Simulation summary

[one-shot HSE06 on r²SCAN+rVV10 orbitals and geometries] free-standing Hf₀.₅Zr₀.₅O₂ slab (parent phase: polar orthorhombic Pca21, orientation: (100), cation layers: 6), polar c axis, layer-by-layer Hf/Zr ordering, 3 adsorbed H₂O per face per 26 Å² surface unit cell (remark: this method missed its lab check; some molecules are loosely bound and turn easily; sensitive to the arrangement of H; the k-mesh can miss a band edge): bulk-referenced ionization potential of the positively polarized surface = 6.00 eV, ionisation energy I from bulk Ev at the surface with negative bound charge = 7.30 eV
[PBE0-D3(BJ)] gas-phase reaction SiBr2(CH3)2 → SiBr(CH2)(CH3) + HBr (remark: not checked against measurements): reaction enthalpy at 298 K = 329.2 kJ mol⁻¹, reaction entropy at 298 K and 1 bar = 154 J/(mol K)
[PBEsol ΔSCF on r²SCAN+rVV10 geometries] hydroxyl-covered monoclinic HfO₂(-111) with OH densities of 2.3 nm⁻² (terminal) and 2.3 nm⁻² (bridging), surface Hf atom (bonded to 6 O, and to N of the adsorbate; 1.8 Å below the adsorbate-free surface's top heavy atom; one of 2 alike) beside reacted Zr(NMe2)4 (split into C6H18N3Zr (on Hf and O) and C2H7N (with H from the slab, with no bond to the surface)), coverage 0.76 × 10¹⁴ cm⁻² (remark: its lab check passed, but had no case like this; its calibration, in a metal, may not carry over; other products may be lower; less sure for a transition metal in a compound): Hf 4f7/2 binding energy (referenced to the vacuum level of the adsorbate-free surface, calibrated to one measured line) = 20.90 eV
[HSE06 on r²SCAN+rVV10 geometries] HfO₂ (polar orthorhombic, No. 29) doped with V on 3.12% of cation sites and N on 1.56% of anion sites, stress-free, single Hf₃₁VO₆₃N special quasirandom structure, lowest-barrier path found without constraints for polarization reversal in 32 formula units: theoretical electronic band gap (at the transition state) = 3.84 eV
[DFT (r2SCAN)] GaInO₄Zn (P2/m), point defect Sc_Ga, ordered rows of gallium and zinc, defect charge 0: average partial charge from Bader analysis of 4 oxygen atoms 2.0 Å away from the defect center = -1.32 e, Bader effective charge of an individual O atom at a distance of 2.2 Å from the defect center = -1.33 e, Bader effective charge of an individual Ga atom at a distance of 3.1 Å from the defect center = 1.93 e, average partial charge from Bader analysis of 2 zinc atoms 3.2 Å away from the defect center = 1.33 e, average partial charge from Bader analysis of 3 zinc atoms 3.3 Å away from the defect center = 1.33 e, average partial charge from Bader analysis of 2 gallium atoms 3.3 Å away from the defect center = 1.92 e
[LAK on r²SCAN geometries] a-InGaZnO (In:Ga:Zn = 10:1:1), Zn atom (neighbours O at 1.96, 2.04, 2.07, 2.07 and 2.39 Å; nearest metal In at 2.97 Å; 2.18 Å from the defect) at interstitial H (charge +1; as a hydroxyl; nearest metals Zn at 2.2 Å, In at 2.5 Å, In at 2.6 Å, In at 2.7 Å and In at 2.9 Å) (remark: such values missed their lab check; a learned potential made the glass): zinc-67 quadrupolar coupling C_Q = -16.0 MHz, η (EFG) = 0.24
[r²SCAN-D4//PBE0-D3(BJ)] the gas-phase reaction Al(NEt2)3 → Al(NEt2)2 + NEt2 (remark: not checked against measurements): bond dissociation enthalpy at 298 K = 349.5 kJ mol⁻¹
[HSE06 ΔSCF on r²SCAN+rVV10 geometries] NH₂/NH-terminated a-Si₃N₄ (4.3 NH₂ nm⁻², 4.3 NH nm⁻²), surface Si atom (bonded to 4 N, and to N of the adsorbate; 1.7 Å below the adsorbate-free surface's top heavy atom) beside intact adsorbed NH3, coverage 0.86 × 10¹⁴ cm⁻² (remark: its lab check passed, but had no case like this; one small patch, and a learned potential made the glass; the surface is metastable, as it has a lower form): Si 2p3/2 binding energy (referenced to the vacuum level of the adsorbate-free surface, calibrated to one measured line) = 105.55 eV, ΔBE(Si 2p3/2) vs. the substrate peak = 0.28 eV
[HSE06 on r²SCAN geometries] a-InGaZnO (In:Ga:Zn = 4:2:3), In atom (neighbours O at 2.04, 2.08, 2.10, 2.11 and 2.25 Å; nearest metal Zn at 3.11 Å; 5.04 Å from the defect) at an O vacancy (charge +1; the missing O was bonded to 1 In, 1 Ga and 1 Zn; nearest metals Ga at 1.9 Å, Zn at 2.4 Å, In at 2.5 Å, Zn at 2.9 Å and In at 3.5 Å) (remark: not checked against measurements; a learned potential made the glass; it may ionize in a larger cell; this method's Ga and In couplings were 30 to 70% too small in two measured radicals; the isotropic part lacks core polarization; this form is never the stable one in HSE06): isotropic hyperfine constant A_iso of ¹¹⁵In = 127 MHz, ¹¹⁵In hyperfine coupling tensor principal component (smallest in magnitude) = 124 MHz, principal ¹¹⁵In hyperfine coupling constant of intermediate magnitude = 124 MHz, ¹¹⁵In hyperfine interaction along the principal axis of strongest coupling = 133 MHz
[hybrid DFT (HSE06)] B-Nb₂O₅, point defect Ge_Nb (remark: a charge may not be stable; not checked against measurements): E_ZPL (electron capture, initial charge 0) = 3.01 eV, Franck–Condon relaxation energy on electron trapping by the 0 charge state = 1.66 eV, average vibrational quantum for electron capture by a centre of charge 0 = 49 meV, lower bound to the Huang-Rhys S factor for electron capture at a centre in charge state 0 = 34.2, classical barrier for nonradiative electron capture in the 0 charge state = 0.28 eV, luminescence peak if a centre of charge 0 captures an electron radiatively = 1.36 eV
[ωB97M-V//ωB97X-D3(BJ)] the gas-phase dissociative electron attachment e⁻ + GaF2Cl → GaFCl⁻ + F (remark: not checked against measurements): thermochemical threshold at 0 K = 2.07 eV
[r²SCAN+rVV10] bare Ru(0001), full inhibitor layer of ethanol (bound by EtOH → C2H5O* + ½ H2), 1.57 nm² cell, 5.7 molecules per nm²: mean d_O-Ru at the adsorbate-surface interface = 2.17 angstrom, Bader charge of the largest adsorbed moiety of a molecule, averaged over the molecules = -0.54 e, change in the cell's dipole moment from the uninhibited surface (positive if its positive end points outward) = 1.57 e Å
[hybrid DFT (HSE06)] SiO₂ on strain-relaxed Si₀.₂₅Ge₀.₇₅(001), Si atom (bonded to 4 O at 1.61 to 1.63 Å; 5.6 Å into the amorphous SiO2 from the interface) in a stack (remark: one small model of the interface; the alloy is an ordered stand-in): ground-state intrinsic atomic orbital charge q_IAO of Si = 1.86 e
[DFT-PBEsol] wurtzite AlN, point defect Liᵢ, q = +1: on-site IFC of Li (softest axis) = 7.1 eV/Å², Li self-force constant in the principal direction of intermediate stiffness = 10.4 eV/Å², largest eigenvalue of the on-site force-constant matrix of Li = 10.4 eV/Å²
[DD-PBE0 on HSE06 geometries] diamond cubic Si (Fd-3m), Zn on Si's site next to interstitial C, charge -1, spin 1/2, about C2v symmetry, nucleus: Si with 4 Si at 2.34 to 2.36 Å, 5.2 Å from the atom with the most spin, mean of 4 alike (remark: a lower, rearranged state exists; the isotropic part lacks core polarization): ²⁹Si isotropic hf coupling (Axx + Ayy + Azz)/3 = -17.2 MHz, anisotropic ²⁹Si hyperfine constant b (A∥ = a + 2b) = -1.31 MHz
[PBE0-D3(BJ) on r²SCAN+rVV10 geometries] amorphous SiO2, reaction Si-O + NH3 → Si-NH2 + H-O of one molecule with one Si-O bond, at one 1.63 Å bond picked for a low transition state, with the attacked Si bonded to 4 O, and the leaving O to 2 Si at an angle of 143° to the bond (remark: not checked against measurements; a learned potential made the glass; other bonds change too): E(pre-reaction complex) − E(empty glass) − E(free molecule) = -0.59 eV
[rev-vdW-DF2] BHCl adsorbed on Rh(211) (remark: this method missed its lab check; some starts fell apart, so it may be short-lived): formation energy w.r.t. BH₃(g) + HCl(g) + H₂(g) = -3.27 eV
[transition-state theory on HSE06-D3(BJ)//r²SCAN+rVV10] Si0.5Ge0.5(100)-(2×1), with one H on each dimer atom, etch step (*Ge)2(*GeH)SiH + Cl2(g) → (*Ge)2SiHCl + *GeHCl (Cl2 breaking the Si-Ge dimer bond), at a site where one Si atom starts bonded to H at 1.49, Ge at 2.38, Ge at 2.39, Ge at 2.44 Å, 1.22 nm² cell (remark: r2SCAN+rVV10 missed its lab check on barriers; a lower path may exist; one random arrangement of the alloy): base-10 logarithm of the forward rate per unoccupied site in s⁻¹, from the gas at 1 Torr, 25 °C = -1.9, base-10 logarithm of the forward rate per unoccupied site in s⁻¹, from the gas at 1 Torr, 250 °C = 0.2, base-10 logarithm of the forward rate per unoccupied site in s⁻¹, from the gas at 1 Torr, 600 °C = 1.5, log10 of the surface reaction rate constant in s⁻¹ at 25 °C, from the adsorbed state = 4.3, log10 of the surface reaction rate constant in s⁻¹ at 250 °C, from the adsorbed state = 7.8, log10 of the surface reaction rate constant in s⁻¹ at 600 °C, from the adsorbed state = 9.7
[DFT (r2SCAN)] rocksalt-structured Ga₀.₇₅Sc₀.₂₅N with substitutional Y at a cation fraction of 2.08%, unstressed, disorder represented by a single Ga₃₅Sc₁₂YN₄₈ quasirandom cell (remark: not checked against measurements): a = 4.316 angstrom
[ωB97X-D3(BJ)] gas-phase ligand exchange Si(CH3)3(N(CH3)2) + Si2H6 → SiH(CH3)3 + CH3N(CH3)SiH2SiH3: entropy of reaction at 298 K and 1 bar = 14.1 J/(mol K), reaction zero-point energy change ΔE_ZPE = 2.5 kJ mol⁻¹
[ωB97M-V//PBE0-D3(BJ)] the gas-phase reaction GaF3(thf) → GaF3 + THF, thf: tetrahydrofuran (remark: this method missed its lab check): bond dissociation enthalpy at 298 K = 136.1 kJ mol⁻¹, Gibbs free energy change of the reaction at 298 K and 1 bar = 92 kJ mol⁻¹, Gibbs free energy change of the reaction at 500 K and 1 bar = 61 kJ mol⁻¹, Gibbs free energy change of the reaction at 700 K and 1 bar = 30 kJ mol⁻¹
[RPBE] B at the Cu(111)/TiN(111) coincidence interface with N-terminated TiN, solute coverage 1 atom per 0.66 nm², 4:3 coincidence cell, 30° rotation, TiN strained -2.4% and -2.4% (remark: the same calculation in r2SCAN missed its lab check; an idealized interface, with no sites tried inside the TiN): Rice-Wang strengthening energy per solute atom (positive = strengthening, negative = embrittling), solute remaining on the Cu surface = 1.26 eV
[transition-state theory on RPBE//r²SCAN+rVV10] bare MgO(100), etch step *Mg + *OH + HCl(g) → *Mg-Cl + H2O(g) (HCl turning OH into H2O; once the site has reacted with 1 HCl), 1.41 nm² cell (remark: not checked against measurements; the products lie above the transition state): log10 of the forward rate per vacant site (s⁻¹) from the gas at a reactant partial pressure of 1 Torr and 250 °C = -3.0, log10 of the forward rate per vacant site (s⁻¹) from the gas at a reactant partial pressure of 1 Torr and 600 °C = -0.5, log10 k (k in s⁻¹, reaction from the adsorbed state, 25 °C) = -2.6, log10 k (k in s⁻¹, reaction from the adsorbed state, 250 °C) = 4.1, log10 k (k in s⁻¹, reaction from the adsorbed state, 600 °C) = 7.6
[DFT (r2SCAN)] baddeleyite (O₂Zr), Si_Zr-Hᵢ complex, charge -1, C1 symmetry, atom: the defect's Si, with 1 H, 3 O and 1 Zr as neighbours: Einstein wavenumber ν̃_E in the stiffest direction with the remaining atoms held fixed = 698 cm-1, Einstein-oscillator wavenumber ν̃_E for one atom vibrating along its second-stiffest axis in an otherwise rigid lattice = 640 cm-1, lowest vibrational wavenumber from the single-atom partial Hessian (all other atoms frozen) = 575 cm-1